LiRuO3 in #167 was studied in r2SCAN meta-GGA, where its formation enthalpy equals -1.45 eV/atom.
Within SevenNet-0 (machine-learned potential), TiAsO4F in C2/m is found to have a formation enthalpy of -2.19 eV/atom.